DFT results

Sc-Cu-Al compound Sc5Cu4Al (P4/mmm), +3% uniaxial deformation along [100]; PET-OMat-S (machine-learned potential); strain-induced change in total energy 2.895 meV per atom; tension-positive uniaxial stress 1.762 GPa
Sn4Ge5Si5 (R3m), -2% isotropic strain within the (0001) plane; vdW-DF2; strain-induced change in total energy 8.234 meV per atom; mean biaxial stress (tension positive) -2.346 GPa
ordered TaSe0.25S2.75 (Pm), -2% isotropic strain within the (010) plane; r2SCAN+D3(BJ); strain-induced change in total energy 7.183 meV per atom; mean biaxial stress (tension positive) -3.143 GPa
hexagonal WC (P-6m2), +2.4% uniaxial strain along [1-100], other dimensions held; PET-MAD-S 1.6 (machine-learned potential); strain-induced change in total energy 10.90 meV per atom; tension-positive uniaxial stress 13.97 GPa
Bi8Te3 (R-3m), -1% biaxial strain in the (0001) plane; r2SCAN; strain-induced change in total energy 1.444 meV per atom; mean biaxial stress (tension positive) -0.636 GPa
WMo2S2Se4 (Cm), -3.6% (001) biaxial strain, out-of-plane dimension fixed; r2SCAN+D3(BJ); strain-induced change in total energy 29.75 meV per atom; mean biaxial stress (tension positive) -7.250 GPa
LaSO (Cmce), -2.4% isotropic strain within the (010) plane; PET-OMAD-S (machine-learned potential); strain-induced change in total energy 8.066 meV per atom; mean biaxial stress (tension positive) -2.490 GPa
palladium nickel silicide (PdNi7Si8) (Cm), +2% (010) biaxial strain, out-of-plane dimension fixed; GFN1-xTB (tight binding) (remark: doubtful: it relaxed to a cell whose proportions differ from the given one's by over 8%); strain-induced change in total energy 7.774 meV per atom; mean biaxial stress (tension positive) 4.078 GPa
AgGaS2 (R-3m), +2.25% shear strain between [11-20] and [1-100]; MACE-MPA-0+D3(BJ) (machine-learned potential); strain-induced change in total energy 0.892 meV per atom; τ_shear 0.637 GPa
Ta-V compound Ta7V (Pmmm), +1.6% isotropic strain within the (100) plane; PET-OMat-S (machine-learned potential); strain-induced change in total energy 4.685 meV per atom; mean biaxial stress (tension positive) 2.545 GPa
scandium indium oxide (Sc3InO) (Pm-3m), +0.5% uniaxial deformation along [111]; SevenNet-0 (machine-learned potential); strain-induced change in total energy 0.105 meV per atom; tension-positive uniaxial stress 0.374 GPa
BaNiCu2 (R3m), -1% biaxial strain in the (0001) plane; MACE-MPA-0 (machine-learned potential); strain-induced change in total energy 2.220 meV per atom; mean biaxial stress (tension positive) -1.668 GPa
ordered Zn0.5Hg0.5S0.5Se0.5 (P3m1), -1.5% isotropic strain within the (10-10) plane; r2SCAN; strain-induced change in total energy 3.678 meV per atom; mean biaxial stress (tension positive) -1.457 GPa
NaTaF6 (Fm-3m), +1% biaxial strain in the (111) plane; PET-OMat-S+D3(BJ) (machine-learned potential); strain-induced change in total energy 0.275 meV per atom; mean biaxial stress (tension positive) 0.240 GPa
MnCo4Pt (P2/m), +3% uniaxial strain along [100]; PBEsol (remark: doubtful); strain-induced change in total energy 9.863 meV per atom
strontium magnesium palladium antimonide (Sr2MgPd4Sb3) (P-4m2), +3.6% (100) biaxial strain, out-of-plane dimension fixed; PET-MAD-S 1.6 (machine-learned potential); strain-induced change in total energy 31.16 meV per atom; mean biaxial stress (tension positive) 5.696 GPa
gamma′-Pt3Al, +1.6% (110) biaxial strain, out-of-plane dimension fixed; MEAM (force field); strain-induced change in total energy 13.23 meV per atom; mean biaxial stress (tension positive) 8.724 GPa
N2O (Pnma), +3.38% shear strain between [001] and [100]; PET-MAD-S 1.6+D3(BJ) (machine-learned potential); strain-induced change in total energy 0.027 meV per atom; τ_shear 0.053 GPa
Cs2H2Te (C2/c), +2% (010) biaxial strain, out-of-plane dimension fixed; PBEsol; strain-induced change in total energy 1.815 meV per atom; mean biaxial stress (tension positive) 0.471 GPa
double perovskite BYNO, +2.4% isotropic strain within the (001) plane; PBEsol; strain-induced change in total energy 15.93 meV per atom; mean biaxial stress (tension positive) 7.065 GPa
tin bismuth sulfide (SnBi4S7) (Cm), -4.5% uniaxial deformation along [100]; SevenNet-0 (machine-learned potential); strain-induced change in total energy 4.198 meV per atom; tension-positive uniaxial stress -1.078 GPa
C4H6Cl10Ge4 (P-1), +0.5% uniaxial deformation along [010]; r2SCAN+D3(BJ); strain-induced change in total energy -0.032 meV per atom; tension-positive uniaxial stress -0.009 GPa
γ-lead tetragermanate, +3.6% strain along [100], no Poisson relaxation; PET-MAD-S 1.6 (machine-learned potential); strain-induced change in total energy 8.436 meV per atom; tension-positive uniaxial stress 5.697 GPa
Fe-Co-Pt compound FeCo6Pt7 (C2/m), +3% (001) biaxial strain, out-of-plane dimension fixed; EAM (force field); strain-induced change in total energy 35.93 meV per atom; mean biaxial stress (tension positive) 14.17 GPa
antiperovskite Ca3SnO (Pm-3m), +1.5% uniaxial deformation along [111]; MACE-MPA-0 (machine-learned potential); strain-induced change in total energy 1.962 meV per atom; tension-positive uniaxial stress 1.800 GPa
Ta-Ru-Co-Ga compound TaRuCoGa (F-43m), +2% (111) biaxial strain, out-of-plane dimension fixed; PET-OMat-S (machine-learned potential); strain-induced change in total energy 16.73 meV per atom; mean biaxial stress (tension positive) 8.994 GPa
HfRe2S3Se2Te (Cm), -2.4% (001) biaxial strain, out-of-plane dimension fixed; rev-vdW-DF2 (remark: doubtful: two programs disagree under rev-vdW-DF2); strain-induced change in total energy 15.96 meV per atom
hafnium zirconium oxide (Hf2ZrO) (Cc), +1% (001) biaxial strain, out-of-plane dimension fixed; MACE-MPA-0 (machine-learned potential); strain-induced change in total energy 3.986 meV per atom; mean biaxial stress (tension positive) 3.569 GPa
monoclinic benzene (C6H6), +1.5% isotropic strain within the (001) plane; rVV10; strain-induced change in total energy 0.155 meV per atom; mean biaxial stress (tension positive) 0.191 GPa
C28H16N2 (C2/c), applied [010]–[001] shear of +3.6%; r2SCAN+D3(BJ)-ATM; strain-induced change in total energy 0.076 meV per atom; τ_shear 0.072 GPa
ordered CoGa0.8Al0.2 (P4/mmm), -0.75% uniaxial deformation along [110]; HSE06; strain-induced change in total energy 0.591 meV per atom; tension-positive uniaxial stress -2.222 GPa
nickel cobalt hafnium oxide (NiCo2HfO6) (R3), +1.6% isotropic strain within the (0001) plane; MACE-MPA-0 (machine-learned potential); strain-induced change in total energy 4.367 meV per atom; mean biaxial stress (tension positive) 4.142 GPa